{"formula": "Pb₂SeTe", "sg": "Pmc2₁", "case": "biaxial ε_∥ = +3%, (100) plane", "xc": "MACE-MPA-0 (machine-learned potential)", "energy relative to the unstrained cell [meV/atom]": 8.114, "mean in-plane stress, positive in tension [GPa]": 1.195}
{"formula": "Hf₅NbN₆", "sg": "C2/m", "case": "+2% axial strain in the [100] direction", "xc": "MACE-MPA-0 (machine-learned potential)", "energy relative to the unstrained cell [meV/atom]": 4.267, "uniaxial stress, positive in tension [GPa]": 5.764}
{"formula": "HfZrN₂", "sg": "Pmmn", "case": "biaxial ε_∥ = +1%, (001) plane", "xc": "SevenNet-0 (machine-learned potential)", "energy relative to the unstrained cell [meV/atom]": 3.188, "mean in-plane stress, positive in tension [GPa]": 4.217}
{"formula": "Ti2W2AlC3", "sg": "P3m1", "case": "+1.5% biaxial strain in the (0001) plane, other dimensions held", "xc": "PET-OMat-S (machine-learned potential)", "energy relative to the unstrained cell [meV/atom]": 8.408, "mean in-plane stress, positive in tension [GPa]": 7.178}
{"formula": "MnVC2", "sg": "P-6m2", "case": "-2% uniaxial strain along [0001]", "xc": "MACE-MPA-0 (machine-learned potential)", "energy relative to the unstrained cell [meV/atom]": 4.486, "uniaxial stress, positive in tension [GPa]": -8.374}
{"formula": "Nb₄SiCN₂", "sg": "C2/m", "case": "biaxial ε_∥ = +3%, (001) plane", "xc": "SevenNet-0 (machine-learned potential)", "energy relative to the unstrained cell [meV/atom]": 20.32, "mean in-plane stress, positive in tension [GPa]": 8.233}
{"formula": "ZnSiO₃", "sg": "C2/m", "case": "ε = +3% along [010], all other strain components zero", "xc": "rigid-ion Morse (force field)", "remark": "doubtful: it relaxed to a cell whose proportions differ from the given one's by over 8%", "energy relative to the unstrained cell [meV/atom]": 7.634, "uniaxial stress, positive in tension [GPa]": 7.361}
{"formula": "Ge₅Si", "sg": "P3m1", "case": "biaxial ε_∥ = +0.75%, (112̄0) plane", "xc": "rSCAN", "energy relative to the unstrained cell [meV/atom]": 1.356, "mean in-plane stress, positive in tension [GPa]": 1.315}
{"formula": "zinc-blende GaAs", "case": "ε = -3% along [001], all other strain components zero", "xc": "PBE", "energy relative to the unstrained cell [meV/atom]": 7.006, "uniaxial stress, positive in tension [GPa]": -3.126}
{"formula": "InGaO3", "sg": "Cm", "case": "+3.6% biaxial strain in the (001) plane, other dimensions held", "xc": "PBEsol", "energy relative to the unstrained cell [meV/atom]": 23.34, "mean in-plane stress, positive in tension [GPa]": 8.712}
{"formula": "NaYbSe2", "sg": "R-3m", "case": "-1% uniaxial strain along [1-100]", "xc": "PBE", "remark": "4f levels left out", "energy relative to the unstrained cell [meV/atom]": 0.670, "uniaxial stress, positive in tension [GPa]": -0.796}
{"formula": "CaSrTi₂O₆", "sg": "P4mm", "case": "biaxial ε_∥ = +3%, (001) plane", "xc": "MACE-MPA-0 (machine-learned potential)", "energy relative to the unstrained cell [meV/atom]": 18.36, "mean in-plane stress, positive in tension [GPa]": 8.085}
{"formula": "NbAs₂", "sg": "C2/m", "case": "-0.5% axial strain in the [100] direction", "xc": "PET-OMat-S+D3(BJ) (machine-learned potential)", "energy relative to the unstrained cell [meV/atom]": 0.338, "uniaxial stress, positive in tension [GPa]": -1.233}
{"formula": "PdNiIn3", "sg": "P3m1", "case": "+0.75% uniaxial strain along [0001]", "xc": "PET-OMAD-S (machine-learned potential)", "energy relative to the unstrained cell [meV/atom]": 0.507, "uniaxial stress, positive in tension [GPa]": 1.156}
{"formula": "NbCo₂Pt", "sg": "P4/mmm", "case": "+1% axial strain in the [110] direction", "xc": "PET-OMat-S (machine-learned potential)", "energy relative to the unstrained cell [meV/atom]": 1.314, "uniaxial stress, positive in tension [GPa]": 3.128}
{"formula": "stannite-type CuZn₂GaS₄", "case": "+1.5% axial strain in the [001] direction", "xc": "PET-OMat-S (machine-learned potential)", "energy relative to the unstrained cell [meV/atom]": 0.846, "uniaxial stress, positive in tension [GPa]": 0.919}
{"formula": "Sn4GeS3Te2", "sg": "R3m", "case": "+1% biaxial strain in the (0001) plane", "xc": "r2SCAN", "energy relative to the unstrained cell [meV/atom]": 1.114, "mean in-plane stress, positive in tension [GPa]": 0.692}
{"formula": "Cd6S3Se2Te", "sg": "P3m1", "case": "-0.75% biaxial strain in the (0001) plane", "xc": "PBE", "energy relative to the unstrained cell [meV/atom]": 0.905, "mean in-plane stress, positive in tension [GPa]": -0.596}
{"formula": "Ge3Si7", "sg": "Cm", "case": "-1.6% uniaxial strain along [010]", "xc": "PBE", "energy relative to the unstrained cell [meV/atom]": 2.535, "uniaxial stress, positive in tension [GPa]": -2.399}
{"formula": "W3MoO12", "sg": "I4mm", "case": "+1.6% uniaxial strain along [001]", "xc": "r2SCAN", "energy relative to the unstrained cell [meV/atom]": 1.144, "uniaxial stress, positive in tension [GPa]": 1.815}
{"formula": "ZrTiO₄", "sg": "P2/c", "case": "+2% biaxial (010) strain at constant perpendicular cell length", "xc": "rigid-ion Morse (force field)", "energy relative to the unstrained cell [meV/atom]": 12.32, "mean in-plane stress, positive in tension [GPa]": 7.417}
{"formula": "ZrTa₂W₃C₆", "sg": "Cm", "case": "ε = +1.6% along [010], all other strain components zero", "xc": "PET-OMat-S (machine-learned potential)", "energy relative to the unstrained cell [meV/atom]": 4.692, "uniaxial stress, positive in tension [GPa]": 8.167}
{"formula": "SiGe", "sg": "P3m1", "case": "ε = +1.5% along [0001], all other strain components zero", "xc": "Tersoff (force field)", "energy relative to the unstrained cell [meV/atom]": 2.622, "uniaxial stress, positive in tension [GPa]": 2.592}
{"formula": "YHfRu₂", "sg": "P4/mmm", "case": "biaxial ε_∥ = -3.6%, (001) plane", "xc": "MACE-MPA-0 (machine-learned potential)", "energy relative to the unstrained cell [meV/atom]": 50.50, "mean in-plane stress, positive in tension [GPa]": -12.34}
{"formula": "double perovskite Sr₂MgWO₆", "sg": "I4/m", "case": "-0.5% axial strain in the [001] direction", "xc": "SevenNet-l3i5 (machine-learned potential)", "energy relative to the unstrained cell [meV/atom]": 0.153, "uniaxial stress, positive in tension [GPa]": -0.767}
{"formula": "WZ InAs", "case": "biaxial ε_∥ = -4.5%, (0001) plane", "xc": "r2SCAN+D4", "energy relative to the unstrained cell [meV/atom]": 49.79, "mean in-plane stress, positive in tension [GPa]": -6.605}
{"formula": "cubic perovskite BaTiO₃", "case": "biaxial ε_∥ = -1.6%, (001) plane", "xc": "rigid-ion Morse (force field)", "energy relative to the unstrained cell [meV/atom]": 4.500, "mean in-plane stress, positive in tension [GPa]": -3.600}
{"formula": "Pd", "sg": "Fm3̄m", "case": "-3% biaxial (001) strain at constant perpendicular cell length", "xc": "GFN1-xTB (tight binding)", "energy relative to the unstrained cell [meV/atom]": 27.04, "mean in-plane stress, positive in tension [GPa]": -10.59}
{"formula": "CrFeO₃", "sg": "R3̄", "case": "ε = +2.4% along [0001], all other strain components zero", "xc": "rigid-ion Morse (force field)", "energy relative to the unstrained cell [meV/atom]": 5.944, "uniaxial stress, positive in tension [GPa]": 8.123}
{"formula": "Ti4CN3", "sg": "Pmmm", "case": "+1.5% biaxial strain in the (001) plane", "xc": "GFN1-xTB (tight binding)", "energy relative to the unstrained cell [meV/atom]": 6.005, "mean in-plane stress, positive in tension [GPa]": 6.147}
{"formula": "KNaTiO3", "sg": "C2/c", "case": "+3% uniaxial strain along [010], other dimensions held", "xc": "PBEsol", "energy relative to the unstrained cell [meV/atom]": 3.364, "uniaxial stress, positive in tension [GPa]": 2.703}
{"formula": "Ag₃Cu₃Sn₂", "sg": "Pmm2", "case": "biaxial ε_∥ = +1.5%, (001) plane", "xc": "PET-OMAD-S (machine-learned potential)", "energy relative to the unstrained cell [meV/atom]": 1.976, "mean in-plane stress, positive in tension [GPa]": 1.324}